First-principles data

crystal  case  theory  remark  log10 kf(200 °C) in s⁻¹  log10 kf(300 °C) in s⁻¹  log10 kf(400 °C) in s⁻¹  log10 of the reactive sticking probability at 300 °C, assuming no blocking by the layer
H elimination from the amidinate complex Ir(Me-amd)(CO)₂* to Ir(CH₃NC(CH₃)NCH₂)(CO)₂* + H* on the CH₃-covered (6.2 per nm²) (111) face of iridium  1.61 nm² cell, Me-amd: N,N'-dimethylacetamidinate  harmonic transition-state theory on rev-vdW-DF2  this method missed its lab check on clean surfaces' barriers; may be too fast, as any rise to the separated fragments isn't counted  5.5  6.8  7.7  -0.1